Crystal & Space group & Case & Functional & Remark & Result \\
\hline
intermetallic CaZn$_{2}$GaAl & - & (100)-cut slab, about 10 Å thick ({100} on the underlying tetragonal axes), with Cd for the outermost Al & HSEsol & - & density of states within about 0.2 eV of the Fermi energy 0.413 states/eV per atom \\
monoclinic ZrSnS$_{2}$Te$_{2}$ & Pm, #6 & atomically thin sheet, 2 layers & LDA & - & density of states within about 0.2 eV of the Fermi energy 0.259 states/eV per atom \\
tetragonal intermetallic PdNiCu$_{4}$(101) slab & P4/mmm, #123 & 10.2 Å film & HSE06 & - & density of states within about 0.2 eV of the Fermi energy 0.306 states/eV per atom \\
orthorhombic MnVSb$_{2}$O$_{8}$(010) slab & Cmmm, #65 & 9.8 Å film & PBEsol & - & density of states within about 0.2 eV of the Fermi energy 0.332 states/eV per atom; spin polarization near the Fermi level 82.68 %; largest atomic spin magnetic moment 3.751 Bohr magnetons \\
monoclinic intermetallic Fe$_{5}$Pt$_{5}$Pd$_{2}$(100) slab & C2/m, #12 & 18.1 Å film & r2SCAN & - & density of states within about 0.2 eV of the Fermi energy 0.646 states/eV per atom; spin polarization near the Fermi level -45.88 %; largest atomic spin magnetic moment 3.344 Bohr magnetons \\
rhombohedral intermetallic ScHf$_{2}$Zr$_{4}$(11$\bar{2}$0) slab & R$\bar{3}$m, #166 & 4.8 Å film & PBEsol & - & density of states within about 0.2 eV of the Fermi energy 1.321 states/eV per atom \\
orthorhombic intermetallic YZr$_{5}$Zn$_{6}$(001) slab & Immm, #71 & 21.2 Å film & WC & - & density of states within about 0.2 eV of the Fermi energy 0.791 states/eV per atom \\
IrRh3 & Pmmm & (110) surface, 10.9 Å film & SOGGA & doubtful & density of states within about 0.2 eV of the Fermi energy 1.385 states/eV per atom \\
monoclinic intermetallic PdGa$_{3}$Sn(010) slab & P2$_{1}$/m, #11 & 5.8 Å film & r2SCAN+SOC & doubtful & density of states within about 0.2 eV of the Fermi energy 0.372 states/eV per atom \\
trigonal intermetallic Sc$_{2}$Pd$_{3}$Al(10$\bar{1}$0) slab & P$\bar{3}$m1, #164 & 11.7 Å film & r2SCAN-L & - & density of states within about 0.2 eV of the Fermi energy 0.654 states/eV per atom \\
hexagonal titanium copper gallium nitride (Ti$_{4}$CuGaN$_{2}$) & P$\bar{6}$m2, #187 & (11$\bar{2}$0)-oriented surface, 7.4 Å film & BEEF-vdW & - & density of states within about 0.2 eV of the Fermi energy 0.693 states/eV per atom \\
rhombohedral yttrium carbide (Y$_{3}$C) & R$\bar{3}$m, #166 & (11$\bar{2}$0)-oriented surface, 7.1 Å film & PBEsol & - & density of states within about 0.2 eV of the Fermi energy 0.976 states/eV per atom \\
Ti6Ta2Mo & P-3 & - & r2SCAN-L & - & density of states within about 0.2 eV of the Fermi energy 1.012 states/eV per atom \\
MoWTa$_{2}$P$_{4}$ (11$\bar{2}$0) surface & P$\bar{6}$m2 & 6.5 Å thick & HSE06 & - & density of states within about 0.2 eV of the Fermi energy 0.646 states/eV per atom \\
tetragonal intermetallic MgZr$_{2}$Ir$_{3}$ & P4/mmm, #123 & - & r2SCAN & - & density of states within about 0.2 eV of the Fermi energy 0.476 states/eV per atom \\
hexagonal nickel nitride (Ni$_{3}$N) & P6$_{3}$22, #182 & (11$\bar{2}$0)-oriented surface, 6.8 Å film & HSE06 & - & density of states within about 0.2 eV of the Fermi energy 0.347 states/eV per atom \\
Mg3Ir2Ag & - & (110) film, about 11 Å thick (on the ordered crystal's own axes) & LDA & - & density of states within about 0.2 eV of the Fermi energy 0.487 states/eV per atom \\
intermetallic TiCr$_{2}$ & - & (10$\bar{1}$0)-cut slab, about 8 Å thick & LDA & - & density of states within about 0.2 eV of the Fermi energy 1.155 states/eV per atom \\
calcium iron carbide (CaFeC) & - & (100)-cut slab, about 12 Å thick (on the ordered crystal's own axes), with Sr for the outermost Ca & PBEsol & - & density of states within about 0.2 eV of the Fermi energy 0.565 states/eV per atom \\
rhombohedral intermetallic Ir$_{2}$CoAl$_{4}$(0001) slab & R$\bar{3}$m, #166 & 19.9 Å film & WC & - & density of states within about 0.2 eV of the Fermi energy 0.514 states/eV per atom \\
tetragonal intermetallic W$_{5}$Mo$_{3}$(110) slab & P4/mmm, #123 & 4.4 Å film & r2SCAN+SOC & doubtful & density of states within about 0.2 eV of the Fermi energy 0.812 states/eV per atom \\
trigonal intermetallic CoPtCu$_{4}$(10$\bar{1}$0) slab & P$\bar{3}$m1, #164 & 6.7 Å film & HSE06 & - & density of states within about 0.2 eV of the Fermi energy 0.270 states/eV per atom; spin polarization near the Fermi level -1.46 %; largest atomic spin magnetic moment 2.122 Bohr magnetons \\
tetragonal intermetallic TiV(001) slab & P4/nmm, #129 & 12.9 Å film & HSE06 & - & density of states within about 0.2 eV of the Fermi energy 1.044 states/eV per atom \\
tetragonal intermetallic Au$_{8}$Sn(100) slab & I4/mmm, #139 & 8.8 Å film & PBEsol & - & density of states within about 0.2 eV of the Fermi energy 0.309 states/eV per atom \\
orthorhombic scandium hafnium germanide (ScHfGe$_{4}$) & Amm2, #38 & - & r2SCAN-L & - & density of states within about 0.2 eV of the Fermi energy 0.293 states/eV per atom \\
rock-salt cerium monoxide(110) slab & - & 12.2 Å film & HSE06 & - & density of states within about 0.2 eV of the Fermi energy 0.595 states/eV per atom \\
cubic intermetallic FeRhPdZn(110) slab & F$\bar{4}$3m, #216 & 8.4 Å film & PBEsol & - & density of states within about 0.2 eV of the Fermi energy 0.624 states/eV per atom; largest atomic spin magnetic moment 3.250 Bohr magnetons \\
orthorhombic intermetallic V$_{3}$Ru & Cmcm, #63 & - & PBEsol & - & density of states within about 0.2 eV of the Fermi energy 0.555 states/eV per atom \\
hexagonal intermetallic Ru$_{2}$CoNi(11$\bar{2}$0) slab & P$\bar{6}$m2, #187 & 5.2 Å film & r2SCAN & - & density of states within about 0.2 eV of the Fermi energy 1.383 states/eV per atom; spin polarization near the Fermi level 3.40 %; largest atomic spin magnetic moment 2.019 Bohr magnetons \\
tetragonal intermetallic Ti$_{2}$Nb$_{5}$Mo(100) slab & I4/mmm, #139 & 9.1 Å film & HSE06 & - & density of states within about 0.2 eV of the Fermi energy 1.049 states/eV per atom \\
orthorhombic intermetallic WMo(010) slab & Amm2, #38 & 8.9 Å film & HSE06 & doubtful & density of states within about 0.2 eV of the Fermi energy 0.688 states/eV per atom \\
cubic intermetallic TiCu$_{2}$Ga(110) slab & Fm$\bar{3}$m, #225 & 8.4 Å film & r2SCAN+D3(BJ)-ATM & - & density of states within about 0.2 eV of the Fermi energy 0.539 states/eV per atom \\